DFT results

[r²SCAN with hybrid band edges] a-La₀.₉Hf₀.₁O₀.₉₄N₀.₄ gate dielectric on 4H-SiC (remark: a learned potential made the glass; this method failed a lab check: barrier for electrons): electron barrier = -0.216 eV
[DFT (r2SCAN)] Mn replacing Ga or In at the interface of In₀.₅Ga₀.₅P grown on GaAs(001), 1.56·10¹⁴ at./cm²: energy relative to the main interface site (in place of In, in the interior of In0.5Ga0.5P) = 0.17 eV, energy relative to the main interface site (in place of Ga, in the interior of In0.5Ga0.5P) = 0.04 eV